Crystal; Symmetry; System; Functional; Remark; Result
GaAlPSb; Cm; (010) surface, 8.2 Å film; hybrid DFT (HSE06); -; calculated energy band gap 1.65 eV
MgCd4HgS6; Cm; neutral Hg-on-Cd antisite (site 2 of 4), 36-atom cell, from the pure elements; SevenNet-0 (machine-learned potential); -; formation enthalpy 1.08 eV
Ti5Si; R32; -; DFT (r2SCAN); -; "a 5.033 Å; c 13.27 Å"
Ca2MgO3(001) surface; Immm; 4.9 Å film; hybrid DFT (HSE06); -; specific surface energy 1.65 J/m^2
K4InBr5; I4/m; -; PET-OMAD-S (machine-learned potential); -; "elastic constant C44 4.17 GPa; isotropic Poisson ratio (VRH) 0.298; speed of sound (longitudinal, polycrystalline) 2.838 km/s; v_t (polycrystal) 1.523 km/s; Debye characteristic temperature from elastic data 154.9 K"
Ta3MoSi2; Fmm2; (110) surface, 8.7 Å film; DFT (r2SCAN); -; "⟨d_NN⟩ 2.566 Å; extent of the slab's atomic coordinates along the surface normal 7.166 Å; separation of the closest pair of atoms 2.504 Å"
Nb2PtAl3; P63/mmc; (10-10) surface, 9.0 Å film; DFT (r2SCAN); -; near-Fermi-level density of states (DOS, window half-width ≈ 0.2 eV) 0.620 states/eV per atom
Na3Sn2F6Cl; R-3c; substitutional calcium impurity at the sodium site (site 2 of 2), 1 in 6; r2SCAN+rVV10; doubtful: it includes the strain energy of another functional's geometry; substitutional energy -1.24 eV